First-principles data

Formula  Symmetry  System  Theory  Remark  Result
amorphous SiO2 with 4.1 OH per nm²  -  reaction O-H* + SiH(NMe2)3 → O-Si(NMe2)3* + H2 (SiH(NMe2)3 = tris(dimethylamino)silane), 1.45 nm² cell, gas at 10 Pa  transition-state theory on optB88-vdW//r2SCAN+rVV10  r2SCAN+rVV10 missed its lab check on sticking probabilities; one patch of a glass that a learned potential made; the slab has a lower form; with estimated vibrations  log10 of the rate constant of the reaction from the adsorbed state in s⁻¹ (250 °C) -1.5
N substituting for O at the 180° domain wall on (010) in ferroelectric orthorhombic (Pca2_1) ZrO2  -  with the tetragonal pattern reversed and the polar layers in register, which is locally Pbca, charge -1, defect at (0.25, 0.25, 0.25) of the non-polar parent's cell, 4-fold O site, one defect per 54 Å² of wall, wall moving with oxygen crossing the cation plane  LDA on r2SCAN+rVV10 geometries  not checked against measurements; uncorrected for its images' field, which can attract the wall  barrier for the wall to step through the defect (easier direction) 0.700 eV; barrier for the wall to step through the defect (harder direction) 0.713 eV; highest overall climb for the wall to pass the defect (easier direction) 0.768 eV; highest overall climb for the wall to pass the defect (harder direction) 0.773 eV
bare monoclinic ZrO2(-111)  -  N atom (in C9H24HfN3; bonded to 2 C and Hf) of the adsorbed product of the step Hf(NEtMe)4 → Hf(NEtMe)3* + NEtMe*, coverage 0.75 per nm²  r2SCAN ΔSCF on r2SCAN+rVV10 geometries  not checked against measurements; the product may have lower forms  core-level N 1s binding-energy shift (relative to N bonded to 2 C and Hf in gaseous Hf(NEtMe)4) 0.06 eV; initial-state part of the N 1s shift (relative to N bonded to 2 C and Hf in gaseous Hf(NEtMe)4) 1.00 eV; final-state (screening) part of the N 1s shift (relative to N bonded to 2 C and Hf in gaseous Hf(NEtMe)4) -0.94 eV
gas-phase reaction GaMe2(CH2SiMe3) → GaMe2 + CH2SiMe3  -  -  a collision-limit estimate on ωB97M(2)//PBE0-D3(BJ)  not checked against measurements  log10 of an upper bound on the high-pressure rate constant in s⁻¹ (200 °C) -16.8; log10 of an upper bound on the high-pressure rate constant in s⁻¹ (300 °C) -10.4; log10 of an upper bound on the high-pressure rate constant in s⁻¹ (400 °C) -6.0
CH3NH2(a) → CH2NH2(a) + H(a) on the Ni(111) facet  -  -  RPBE//rev-vdW-DF2  -  activation barrier from the adsorbed reactant 1.16 eV; energy of the transition state relative to the gas-phase reactant 0.70 eV
iridium  Fm-3m  freestanding 3-nm-thick (110)-oriented thin film, 22 atomic layers, 300 K, current along [001]  PBEsol + non-self-consistent spin-orbit coupling on rescaled r2SCAN geometries  not checked against measurements  ballistic conductance per width (Fermi level shifted by -0.2 eV) 38.5 G₀/nm; ballistic conductance per width (Fermi level shifted by -0.1 eV) 40.1 G₀/nm; ballistic conductance per width (Fermi level shifted by +0.1 eV) 41.5 G₀/nm; ballistic conductance per width (Fermi level shifted by +0.2 eV) 41.8 G₀/nm
HfO2/nitrided SiO2 on Si(001)  -  O atom (bonded to 3 Hf at 2.03 to 2.06 Å; 4.8 Å into the amorphous HfO2 from the SiO2/HfO2 interface nearest the channel's lower face) in a stack  HSE06 ΔSCF  atoms' shifts narrowly missed their lab check; one small model of the interface; includes this model's interface dipole  core-level O 1s binding-energy shift (relative to the mean line inside the amorphous SiO2 on the channel's upper face) -1.58 eV
gaseous Ru(acac)  -  name: (acetylacetonato)ruthenium  PBE0-D3(BJ)//ωB97X-D3(BJ)  a ground state's spin is unsure  electronic energy of the quartet relative to the doublet 0.11 eV
dissociative electron capture by gaseous GaClBr to give GaBr + Cl⁻  -  -  ωB97M-V//ωB97X-D3(BJ)  not checked against measurements  thermochemical threshold energy at 0 K -1.55 eV
cod/Pt(111)  -  1.69 nm² cell, cod: 1,5-cyclooctadiene  RPBE//rev-vdW-DF2  not checked against measurements; a forced packing, past saturation  mean adsorption energy per adsorbate (negative if bound) (3.5 per nm²) 0.59 eV; mean adsorption energy per adsorbate (negative if bound) (4.1 per nm²) 1.54 eV
InGaZnO4 with an amorphous structure  -  In atom (bonded to 6 O at 2.17 to 2.36 Å), defect-free, quenched sample 1  LAK on r2SCAN geometries  such values missed their lab check, which had only other elements; a learned potential made the glass; the sign means little, as η is near 1  quadrupole coupling C_Q of ¹¹⁵In 101 MHz
zinc-blende InP  F-43m  Hf on In's site, charge +1, no free-carrier scattering, 1e20 defects/cm³  PBEsol (partly with r2SCAN force constants) + T-matrix and Boltzmann transport  the same calculation in r2SCAN missed its lab check on dopants that give free carriers; the defect's scattering is probably a little low  lattice thermal conductivity at 300 K (free paths limited by boundaries to 20 nm) 3.73 W/(m K); lattice thermal conductivity at 300 K (free paths limited by boundaries to 100 nm) 8.01 W/(m K); lattice thermal conductivity at 300 K (free paths limited by boundaries to 1000 nm) 14.9 W/(m K)
sphalerite-structure ZnO:(Li,In) with 8.33 at.% Li and 8.33 at.% In relative to all cations  -  stress-free, one quasi-random Zn40Li4In4O48 cell  PBEsol  not checked against measurements  energy relative to the wurtzite phase 6.8 meV per formula unit
pristine TiN(100)  -  reaction [C2H6N]* + Ru(EtCp)2 → EtCp* + [C2H6N]Ru(EtCp) (Ru(EtCp)2 = bis(ethylcyclopentadienyl)ruthenium) at a full inhibitor layer of bis(dimethylamino)dimethylsilane (bound by SiMe2(NMe2)2 → SiC4H12N* + C2H6N*; 1.1 per nm²), 1.78 nm² cell  r2SCAN+rVV10  not checked against measurements; from a constrained structure, not a true saddle  transition-state energy (relative to the separated reactants) 3.30 eV; activation barrier (from the adsorbed state) 4.08 eV
a shorted capacitor of wurtzite GaN (0001) between Pt(111) electrodes  -  8 cation planes thick, fcc Pt strained to fit the film, abrupt single-domain model  self-consistent HSE06 on r2SCAN+rVV10 geometries  the same calculation in HSE06 missed its lab check; in GaN, electron barriers came out too high and hole barriers too low; a hybrid is unreliable in the metal  electron barrier (interface that the polarization points away from) 1.95 eV; electron barrier (interface that the polarization points toward) 2.02 eV; hole barrier (interface that the polarization points away from) 1.30 eV; hole barrier (interface that the polarization points toward) 1.23 eV
gallium mononitride  -  Ga-site Pb, charge +1, no free-carrier scattering, 1e20 defects/cm³, averaged over directions  HSE06 (partly with r2SCAN force constants) + T-matrix and Boltzmann transport  the same calculation in r2SCAN missed its lab check on dopants that give free carriers; the defect's scattering is probably a little low; from a small supercell, whose images affect the defect strongly  lattice thermal conductivity at 300 K (free paths limited by boundaries to 20 nm) 16.8 W/(m K); lattice thermal conductivity at 300 K (free paths limited by boundaries to 100 nm) 35.7 W/(m K); lattice thermal conductivity at 300 K (free paths limited by boundaries to 1000 nm) 60.0 W/(m K)